First-principles data

K$_2$Sn$_2$S$_5$ (C2/c), substitutional Cl on the S site ($\mathrm{Cl_{S}}$) (site 1 of 3), site fraction 1/20 / MACE-MPA-0+D3(BJ) (machine-learned potential) / ΔE$_{sub}$: -0.5 eV
Au$_2$Cu$_8$Si(1 0 0) surface (C2/m), 19.0 Å slab / SevenNet-l3i5 (machine-learned potential) / surface energy per unit area: 1.3 J/m^2
copper(II) niobate (CuNb$_2$O$_6$) (P$\bar{1}$), (1 0 0) slab, 10.9 Å slab / DFT (r2SCAN) (remark: not the ground state) / electron affinity χ: 5.2 eV
In$_5$GaP$_3$As$_3$ (Pmm2), neutral interstitial Ga ($\mathrm{Ga_{i}}$), 24-site supercell / hybrid DFT (HSE06) / calculated largest E$_g$ near the Fermi energy: 0.255 eV / calculated occupied-unoccupied gap: 0.000 eV
VRu$_3$Si$_2$(1 1 0) surface (P4/mmm), 6.2 Å slab / DFT (r2SCAN) (remark: doubtful: it includes the strain energy of another functional's geometry) / surface energy per unit area: 2.0 J/m^2
SrCaCu$_2$P$_2$ (P$\bar{3}$m1), neutral Cu vacancy ($\mathrm{V_{Cu}}$), 24-site supercell / r2SCAN-L / DOS near E$_F$ (about ±0.4 eV): 0.173 states/eV per atom
GdPd$_2$Ga$_2$Si (Cmmm) / SOGGA / DOS near E$_F$ (about ±0.4 eV): 0.358 states/eV per atom / spin polarization around the Fermi energy: -20.86 % / largest local magnetic moment (spin contribution): 6.796 μ_B / mixing energy relative to GdPd$_2$Ga$_3$ and GdPd$_2$Si$_3$ in the P6/mmm structure: -23.30 meV atom⁻¹
alpha-cristobalite beryllium difluoride(0 0 1) surface (P4$_1$2$_1$2), 6.6 Å slab / WC / electron affinity χ: 1.7 eV
Hg2Zn3SeS2Te2 (Cm) / hybrid DFT (HSE06) / mixing energy relative to Hg$_2$Zn$_3$Se$_3$Te$_2$ and Hg$_2$Zn$_3$S$_3$Te$_2$ in the Cm structure: 1.601 meV atom⁻¹
Ru$_2$IrCuAl$_2$ (P4/mmm), substitutional In on the Ru site ($\mathrm{In_{Ru}}$), site fraction 1/8 / DFT-PBEsol / DOS near E$_F$ (about ±0.4 eV): 0.770 states/eV per atom
Sn3GeS3Se5 (Pm), Ta substituting for Sn (next to 2 S and 4 Se), 1 in 6 / HSE06+D3(BJ) (remark: doubtful) / calculated largest E$_g$ near the Fermi energy: 0.557 eV / net spin magnetic moment per cell: 0.000 μ_B / largest local magnetic moment (spin contribution): 0.000 μ_B
cubic hafnium vanadate (Pa$\bar{3}$), substitutional Ag on the vanadium site ($\mathrm{Ag_{V}}$), site fraction 1/8 / DD-RSH-CAM / calculated largest E$_g$ near the Fermi energy: 4.710 eV / calculated occupied-unoccupied gap: 4.710 eV / net spin magnetic moment per cell: 2 μ_B / largest local magnetic moment (spin contribution): 0.829 μ_B